Within HSE06 hybrid DFT, a neutral Pb vacancy (next to 3 S and 3 Te) in Pb8S3SeTe4 [R-3m] (32-atom cell) is found to have a computed largest spacing between adjacent energy levels near the Fermi level of 1.103 eV and a computed gap between the highest occupied and lowest unoccupied levels of 0.000 eV. Within r2SCAN meta-GGA, substitutional Se on the P site in rhombohedral La$_{8}$As$_{3}$P$_{3}$N [R-3m] (1 in 6) is found to have a substitution energy of -1.05 eV. Within DFT (PBEsol), substitutional Bi on the Ge site (site 1 of 2) in orthorhombic ordered Sn$_{0.5}$Ge$_{0.5}$O$_{2}$ [Pmmm] (1 in 8) (remark: doubtful) is found to have a computed largest spacing between adjacent energy levels near the Fermi level of 0.510 eV. the rhombohedral Al$_{2}$Ga$_{2}$NP$_{3}$(11-20) surface [R3m] (7.3 Å film) was studied in SevenNet-0+D3(BJ) (machine-learned potential), where its surface energy per unit area equals 0.78 J m⁻². Within HSE06 hybrid DFT, a neutral Pd vacancy (site 2 of 4) in Nb2Pd9Sb [P4/mmm] (24-atom cell) is found to have a near-Fermi-level density of states (DOS, window half-width ≈ 0.4 eV) of 0.530 states/eV per atom. Within DFT (PBEsol), substitutional As on the Se site in cubic ordered Mg$_{0.75}$Hg$_{0.25}$Se [P-43m] (1 in 16) is found to have a substitution energy of 2.60 eV. Within r2SCAN meta-GGA, Li substituting for Cu in Zr4CuAs [P4/mcc] (1 in 4) is found to have a substitution energy of 1.34 eV. Substitutional Ga on the Ge site (5-fold site) in orthorhombic InIr$_{4}$Ca$_{2}$Ge$_{3}$ [C222] (1 in 9) was studied in HISS (remark: doubtful: the cells may differ in a second way, such as a distortion that only some of them made, so their differences needn't come from the stated change), where its near-Fermi-level density of states (DOS, window half-width ≈ 0.4 eV) equals 0.252 states/eV per atom.